Computed values

isolated neutral Rh–In atom pair, lowest state found, head-on (180° c.m. scattering), c.m. energies / scalar-relativistic LDA (remark: not checked against measurements) / closest-approach distance at 1 eV: 1.853 angstrom / closest-approach distance at 3 eV: 1.788 angstrom / closest-approach distance at 10 eV: 1.647 angstrom / closest-approach distance at 30 eV: 1.454 angstrom / closest-approach distance at 100 eV: 1.197 angstrom / closest-approach distance at 300 eV: 0.946 angstrom
bare Rh(111), Cl atom (bonded to 3 Rh of the surface) of reacted WCl6 (split into Cl5W (on Rh) and Cl (on Rh)), coverage 1.01 per nm² / RPBE ΔSCF on r2SCAN+rVV10 geometries (remark: not checked against measurements; other products may be lower) / Cl 2p3/2 binding energy shift relative to Cl bonded to W in gas-phase WCl6 (work function of the adsorbate-free surface added): -2.00 eV
TiSi (Pnma) / r²SCAN / lattice constant a: 6.513 angstrom / lattice constant b: 3.634 angstrom / c-axis lattice parameter: 4.994 angstrom
amorphous In-Ga-Zn oxide (In:Ga:Zn = 3:1:2), O atom (bonded to 1 In, 1 Ga and 2 Zn at 1.90 to 2.15 Å), defect-free, quenched sample 6 / HSE06 on r2SCAN geometries (remark: such values missed their lab check; a learned potential made the glass) / ¹⁷O quadrupolar coupling constant C_Q: -2.34 MHz
Br adsorbed on clean Pt(111), coverage 1.2 nm⁻², reaction 1/2 Br2(g) → Br(surface), 0.80 nm² surface cell / rev-vdW-DF2//r2SCAN+rVV10 (remark: r2SCAN+rVV10 missed its lab check; r2SCAN+rVV10's magnetism here may be an artefact) / mean energy of reaction for building up this coverage from zero: -1.54 eV
F-covered amorphous Al2O3 (7.2 F atoms/nm²), reaction Al* + 3 F* + SiI4(g) → Al vacancy + AlF2I(g) + SiFI3(g) at a top Al atom (originally bonded to 2 O and 2 F), 1.11 nm² surface cell / RPBE//r2SCAN+rVV10 (remark: r2SCAN+rVV10 missed its lab check on which materials etch; one patch of a glass that a learned potential made; the surface is metastable, as it has a lower form) / ΔE_rxn per atom removed (overall reaction): 1.54 eV
gaseous CoFCl2, name: dichlorofluorocobalt / ωB97M-V//ωB97X-D3(BJ) / Co 3d character of the excess-electron orbital in the relaxed anion: 84 % / Cl 3p character of the excess-electron orbital in the relaxed anion: 14 % / root-mean-square orbital radius r_rms of the excess electron (relaxed anion): 1.2 angstrom
surface decomposition of AlCl3* to AlCl2* + Cl* on the Al termination of RuAl(100) / optB88-vdW//rev-vdW-DF2 (remark: this method puts whole depositions too far uphill) / ΔE_rxn (species adsorbed separately): 0.47 eV
beta-Si3N4 (0001) with 6.0 OH and 6.0 NH groups per nm², tricarbonyl(trimethylenemethane)ruthenium adsorbed on a full inhibitor layer of bis(dimethylamino)dimethylsilane (bound by SiMe2(NMe2)2 + H* → SiC4H12N* + C2H7N; 2.0 per nm²), less one molecule per cell,, 1.50 nm² supercell / transition-state theory on optB88-vdW//r2SCAN+rVV10 (remark: not checked against measurements; the slab has a lower form; with estimated vibrations) / Arrhenius E_des for intact molecular desorption at 250 °C: 0.81 eV / base-10 logarithm of the rate constant for desorption of the intact molecule in s⁻¹ at 150 °C: 7.9 / base-10 logarithm of the rate constant for desorption of the intact molecule in s⁻¹ at 250 °C: 9.8 / base-10 logarithm of the rate constant for desorption of the intact molecule in s⁻¹ at 350 °C: 11.0
Hf0.25Zr0.75O2 (T phase, P42/nmc symmetry), zero external stress, random alloy modelled by one Zr24Hf8O64 SQS / LDA (remark: the same calculation in r2SCAN+rVV10 missed its lab check) / average clamped static dielectric constant: 42.8 / smallest principal component of the clamped static dielectric tensor: 19.7 / intermediate principal low-frequency dielectric constant at constant strain, ionic plus electronic: 53.9 / maximum principal static dielectric constant, strain-clamped: 54.9
cubic C (carbon) (Fd-3m), H interstitial defect next to a substitutional N atom (H_{i}–N_{C}), charge +1, spin 1/2, about C3v symmetry, nucleus: C with 4 C at 1.52 to 1.54 Å, 3.66 Å from the atom with the most spin, mean of 3 alike / PBEsol on HSE06 geometries / carbon-13 contact hyperfine coupling: 8.82 MHz / ¹³C anisotropic hyperfine parameter b (A∥ = a + 2b): 1.69 MHz / net spin within the atom's Voronoi cell: 0.012 electrons
amorphous GaZnO_x (Ga/Zn = 1/1), random atom, free of defects / LAK ΔSCF on r2SCAN geometries (remark: not checked against measurements; a learned potential made the glass) / Zn 2p core-level binding energy shift relative to the Zn average in the defect-free film (minimum over 4 sites): -0.54 eV / Zn 2p core-level binding energy shift relative to the Zn average in the defect-free film (maximum over 4 sites): 0.34 eV / dispersion (1 s.d.) of zinc 2p core-level shifts among 4 sites: 0.39 eV
O vacancy near the SiO2/Si0.75Ge0.25(001) interface, Si0.75Ge0.25 coherently strained to Si, 2.1 Å from interface 2 in a-SiO2, coordinated by 2 Si / r²SCAN (remark: one site in one model; the same calculation in HSE06 missed its lab check) / effective U for charge state +1: -1.53 eV
hydrolysis of the Si–C bond in Si(OH)3-CH2SiH3 (a cluster model of SiC or SiCO) by water in aqueous solution, 1 further explicit water, in pure water, direct path with no adduct / ωB97M-V/SMD//B3LYP-D4 (remark: this method missed its lab check) / G_rel of the reactant complex (RC) at 25 °C, with the infinitely separated reactants set to zero: 13.5 kJ/mol / Gibbs energy of the transition state relative to the separated reactants (Si-O forms, Si-C breaks and H transfer, 25 °C): 195.7 kJ/mol / ΔG(separated reactants → product complex) at 25 °C: -61.1 kJ/mol
atomic Si adsorbed on Si-terminated IrSi(011) (axes b < a < c) / rev-vdW-DF2 / shortest adsorbate-to-substrate Si–Ir bond distance: 2.48 angstrom / nearest-neighbour distance from adsorbate Si to surface Si: 2.55 angstrom
a-In–Ga–Zn–O with cation ratio In:Ga:Zn = 1:1:2, O atom (bonded to 2 In and 1 Zn at 1.93 to 2.17 Å), quenched structure 2, no defects / r2SCAN with semicore states (remark: such values missed their lab check; a learned potential made the glass) / ¹⁷O quadrupolar coupling constant C_Q: 6.29 MHz
Σ99 (771)[1-10] symmetric tilt grain boundary in diamond-cubic Ge / r²SCAN (remark: a lower structure may exist; may depend on the cell's size) / radius of the largest sphere that contains no nucleus: 2.84 angstrom
B2H6 on F-terminated wurtzite ZnO(10-10), 11.9 F per nm², coverage 0.75 per nm², reacted: 1 of its B on 1 O, 1 of its H on 1 Zn, rearranged, and in the adsorbate 1 B-H bond opened, and in the surface 1 Zn-O bond opened and 1 Zn-O bond formed / RPBE-D3//r2SCAN+rVV10 (remark: not checked against measurements; the surface is metastable, as it has a lower form; other products may be lower) / E_ads for reactive adsorption from the gas phase (negative if exothermic): -0.08 eV
Ge segregated at the Σ3 (111)[1-10] symmetric tilt grain boundary in fcc Cu, lowest-energy site, one solute atom per 0.66 nm² / r²SCAN / nearest Cu neighbor distance of the Ge solute: 2.55 angstrom / q_Bader of the Ge solute: -0.04 e / atomic volume of the Ge solute (Voronoi): 11.7 Å³
gas-phase dissociation iBu → C3H6 + CH3, parent molecule: isobutyl radical / r2SCAN-D4//ωB97X-D3(BJ) (remark: not checked against measurements) / BDE at 0 K: 0.95 eV
aqueous Si(OH)3-OAl(OH)2(H2O), before any attack on the bond shown by the dash / B3LYP-D4/C-PCM / distance between the central Si and the leaving O: 1.600 angstrom
AlCl2 on Mo(321) / optB88-vdW//rev-vdW-DF2 (remark: the same calculation in rev-vdW-DF2 missed its lab check; some starts fell apart, so it may be short-lived) / formation energy relative to Al(s), HCl(g) and H2(g): -4.94 eV
step in which adsorbed IrF6 and adsorbed AlI2 react to give adsorbed IrF5 and adsorbed AlFI2 on Al/Ir-terminated IrAl(110) / r2SCAN+rVV10//rev-vdW-DF2 (remark: this method puts whole depositions too far uphill; the surface itself rearranges) / ΔE_rxn (species adsorbed separately): -3.42 eV
(benzene)(1,3-cyclohexadiene)ruthenium adsorbed on bare RuO2(110), molecularly adsorbed at 0.85 per nm² / rev-vdW-DF2 (remark: the same calculation in r2SCAN+rVV10 missed its lab check; partly dissociated, with a bond stretched by over 18%; at best metastable, as a reacted form is lower in r2SCAN+rVV10) / adsorption energy, negative when adsorption is favourable: -1.62 eV
SiF3I/NiSi(010) (Ni/Si-terminated, axis convention b < a < c) / detailed balance with unit sticking on rev-vdW-DF2 (remark: this method missed its lab check on binding energies) / log10 of the rate constant for desorption in s⁻¹ at 200 °C: 12.4 / log10 of the rate constant for desorption in s⁻¹ at 300 °C: 12.9 / log10 of the rate constant for desorption in s⁻¹ at 400 °C: 13.3
gas-phase reaction MoCl5 + cyclo[OSiH2OSiH2OSiH2OSiH2] → Mo(OSiH2OSiH2OSiH2OSiH2Cl)Cl4, second reactant: a molecular model of a siloxane ring of four Si; surface modeled: silica / ωB97X-D3(BJ) / bond length r(Mo–Cl) (reactant 1, reacting bond): 2.28 angstrom / MBO of the reacting Mo–Cl bond in reactant 1: 1.13 / Hirshfeld atomic charge on molybdenum in reactant 1: 0.65 e / length of the reacting Si–O bond in the second reactant: 1.63 angstrom / Mayer bond order in reactant 2 of the Si–O bond involved in the reaction: 1.12 / net atomic charge of the reacting Si in reactant 2 by Hirshfeld partitioning: 0.5 e
a stack of SiO2 on 4H-SiC(11-20), interface 1 / TASK (remark: one small model of the interface; the same calculation in HSE06 missed its lab check) / valence band offset (VBM of 4H-SiC less that of amorphous SiO2): 2.23 eV / conduction band offset (CBM of amorphous SiO2 less that of 4H-SiC): 3.31 eV
wurtzite AlN with Sc on 8.33% of the cation sites, (0001) film at -2% biaxial strain, one quasi-random Al44Sc4N48 cell, lowest unconstrained path found for polarization reversal in 48 formula units / r²SCAN (remark: not checked against measurements) / switching barrier Eb: 82.6 meV per formula unit
amorphous SiOCN network in which 11% of the atoms are hydrogen (simulation cell Si40O40N18C10H14), reaction Si-O + H2 → Si-H + H-O of one molecule with one Si-O bond, at one 1.63 Å bond picked as typical, with the attacked Si bonded to 2 O, 1 N and 1 C, and the leaving O to 2 Si at an angle of 126° to the bond, before the molecule comes / r2SCAN+rVV10 (remark: the glass is a bond-switching model) / net atomic charge on the attacked Si (Bader): 3.05 e / net Bader charge on the departing O: -1.64 e
loss of H⁻ from TeHF on gas-phase electron attachment to leave neutral TeF / PBE0-D3(BJ)//ωB97X-D3(BJ) (remark: not checked against measurements) / 0 K thermochemical limit for the reaction: 1.98 eV
gas-phase dissociative electron attachment e⁻ + CuCl(py) → Cu(py)⁻ (as loosely held pieces) + Cl, py: pyridine / PBE0-D3(BJ)//ωB97X-D3(BJ) (remark: not checked against measurements) / 0 K thermochemical limit for the reaction: 4.10 eV
amorphous phase of InGaZnO4 (270 K/ps quench), In atom (bonded to 5 O; to 6 O without the defect; 2.54 Å from the defect) at an O vacancy (charge 0; the missing O was bonded to 2 In and 1 Ga; nearest metals Ga at 1.7 Å, In at 2.0 Å, In at 2.5 Å, Zn at 2.9 Å and In at 3.0 Å) / r²SCAN (remark: not checked against measurements; a learned potential made the glass; with the core hole its sign may differ) / initial-state indium 1s core-electron binding energy minus its mean value in the film without defects: 0.47 eV / initial-state indium 1s core-electron binding energy minus that of the same atom without the defect: 0.31 eV